Mg2SiO4 (space group P-3m1)
functional: GGA-PBE
E − E(I4/mmm): -59.18 meV/atom

Nb2O5 (space group P2/m)
functional: GGA-PBEsol
E − E(I4/mmm): -121.4 meV/atom

high quartz (SiO2)
functional: non-SCC DFTB (tight binding)
E − E(I4/mmm): -16.77 meV/atom

Ta2O5 (space group Pmmn)
functional: GGA-PBEsol
remark: doubtful: it includes the strain energy of another functional's geometry
E − E(I4/mmm): -148.9 meV/atom

BaO2 (space group Fm-3m)
functional: MACE-MPA-0 (machine-learned potential)
E − E(I4/mmm): 632.6 meV/atom

SrO2 (space group Cmcm)
functional: GGA-PBEsol
E − E(I4/mmm): 23.90 meV/atom

BaS2 (space group Cmce)
functional: PBE+D3(BJ)
E − E(I4/mmm): -21.47 meV/atom

RbAgO (space group I4/mmm), initial symmetry I-4
functional: GGA-PBEsol
E − E(I4/mmm): 0.00 meV/atom

NaAgO (space group I4/mmm), initial symmetry I-4m2
functional: SevenNet-l3i5 (machine-learned potential)
E − E(I4/mmm): 0.00 meV/atom

dhcp Pd (space group P63/mmc)
functional: TPSS
remark: doubtful: it includes the strain energy of another functional's geometry
E − E(I4/mmm): -26.17 meV/atom